* gas-phase ion-pair formation e⁻ + Al(CH2Ph)Cl2 → Al(CH2Ph)Cl⁺ (rearranged) + Cl⁻ + e⁻: ωB97M-V//ωB97X-D3(BJ) (remark: not checked against measurements) thermochemical threshold at 0 K 7.84 eV
* iron [#229], one carbon atom captured by a single vacancy, ferromagnetic, C with 5 Fe neighbors: r2SCAN on rescaled RPBE geometries (remark: not checked against measurements; this functional tends to overestimate metals' moments) vacancy trapping energy of interstitial carbon neglecting zero-point energy (positive when trapping is favorable) 0.27 eV, E_bind of the C interstitial to the vacancy (positive if bound, ZPVE calculated with RPBE) 0.29 eV
* IGZO [#10], Hg_Ga center, Ga and Zn ordered in rows, charge -1, atom: O with 1 Ga at 1.83 Å, 2 Zn at 1.92 to 2.12 Å and 1 Hg at 2.27 Å, 2.3 Å from the defect: r²SCAN O Bader charge q (ground state) -1.24 e, shift in the QTAIM atomic charge of O from its value in the defect-free crystal 0.06 e
* corundum (aluminium oxide), Zr_Al center, charge state +1: r²SCAN zirconium–oxygen distance for the 3 closest oxygen neighbors 1.98 Å, Zr–O bond-stretching stiffness for each of the 3 O atoms closest to Zr 16.5 eV/Å², distance from Zr to each of its 4th through 6th closest O neighbors 2.15 Å, Zr–O stretching force constant for the 4th to 6th nearest O atoms 5.1 eV/Å²
* TiSi2 [Cmcm], off-center Ni on Ti's site: LAK + defect scattering theory (remark: not checked against measurements) direction-averaged residual resistivity per atomic percent in the dilute limit 103 μΩ cm per at.%
* gas-phase dissociative ionization e⁻ + In(acac) → In + acac⁺ (rearranged) + 2 e⁻, acac: acetylacetonato: B2GP-PLYP-D3(BJ)//ωB97X-D3(BJ) (remark: not checked against measurements) thermochemical threshold at 0 K 12.35 eV
* gaseous PtI2, name: platinum diiodide: ωB97M-V//ωB97X-D3(BJ) (remark: the ion may have a lower form) energy of the optimised cation relative to the vertically ionised molecule -0.24 eV
* SnO2:Ce (P42/mnm, 4.17% of the Sn sublattice, [Ce] = 1.1×10²¹ cm⁻³), without spin-orbit coupling, periodic arrangement of neutral dopant atoms, undoped bulk r2SCAN cell dimensions: r²SCAN (remark: the same calculation in HSE06 missed its lab check) calculated bandgap shift upon doping, measured between the host-like band edges 0.262 eV